Task: estimate the r²SCAN+rVV10 result for a surface Al atom (bonded to 6 Ni and 4 Al, and to Zn of the adsorbate; level with the adsorbate-free surface's top heavy atom) beside reacted ZnMe2 (split into CH3Zn (on Al and Ni) and CH3 (on Al and Ni)) on clean NiAl(110) surface (coverage 1.08 per nm²) (remark: other products may be lower).
Answer: minimum Al–Ni bond length 2.45 Å, largest bonded Al–Ni distance 2.53 Å, min. Al-Al bond distance 2.84 Å, d_max(Al–Al) 2.93 Å and Al–Zn bond length to the adsorbate 2.74 Å